Relaxed structures from a DFT study of SiC (P63mc); wurtzite structure, in shear on (0001) along [2-1-10]

They can include metastable forms, forms that only their symmetry keeps from distorting, and reference structures, such as a clean host or a free molecule. Many lattices were held, and may come from another functional.

The crystal (SiC), relaxed in r2SCAN with its shear strain held at 35% and its other strains free:
{"group": "Cc", "cell": {"a": 2.938, "b": 5.42, "c": 5.205, "beta": 103.01}, "sites": [["C", "4a", 0.1419, 0.397, 0.8697], ["Si", "4a", 0.2351, 0.0808, 0.0073]]}

The crystal (SiC), relaxed in r2SCAN with its shear strain held at 38.5% and its other strains free:
{"group": "Cc", "cell": {"a": 2.914, "b": 5.428, "c": 5.157, "beta": 100.85}, "sites": [["C", "4a", 0.3537, 0.3951, 0.1316], ["Si", "4a", 0.2693, 0.0805, 0.9914]]}

The crystal (SiC), relaxed in PBEsol with its shear strain held at 35% and its other strains free:
{"group": "Cc", "cell": {"a": 2.931, "b": 5.421, "c": 5.187, "beta": 102.96}, "sites": [["C", "4a", 0.1446, 0.3964, 0.8683], ["Si", "4a", 0.2324, 0.0799, 0.0087]]}

The crystal (SiC), relaxed in RPBE with its shear strain held at 35% and its other strains free:
{"group": "Cc", "cell": {"a": 2.964, "b": 5.469, "c": 5.25, "beta": 102.99}, "sites": [["C", "4a", 0.1429, 0.3966, 0.8695], ["Si", "4a", 0.2341, 0.0801, 0.0075]]}

The crystal (SiC), relaxed in RPBE with its shear strain held at 38.5% and its other strains free:
{"group": "Cc", "cell": {"a": 2.941, "b": 5.476, "c": 5.199, "beta": 100.86}, "sites": [["C", "4a", 0.1479, 0.395, 0.8683], ["Si", "4a", 0.2291, 0.0798, 0.0087]]}
